At the LDA level, neutral interstitial cesium in orthorhombic CsCuSe (cesium copper selenide) [Cmcm] (36-atom cell, μi = μi(pure element)) (remark: doubtful: it includes the strain energy of another functional's geometry) shows a formation energy of 0.52 eV.
According to LDA, a neutral Al vacancy (site 4 of 5) in InAl5N5As [P3m1] (36-atom cell, from the pure elements) (remark: doubtful: it includes the strain energy of another functional's geometry) has a formation energy of 3.71 eV.
At the rev-vdW-DF2 level, a neutral Sn-on-Ge antisite (4-fold site) in La2Zn4SnGe3 [P-4m2] (30-atom cell, from the pure elements) (remark: doubtful: it includes the strain energy of another functional's geometry) shows a formation energy of 0.23 eV.
According to MS-B86bl, a neutral Si vacancy (site 1 of 2) in Ti2Si3 [Fmmm] (30-atom cell, Si-rich) (remark: doubtful: it includes the strain energy of another functional's geometry) has a formation energy of 1.78 eV.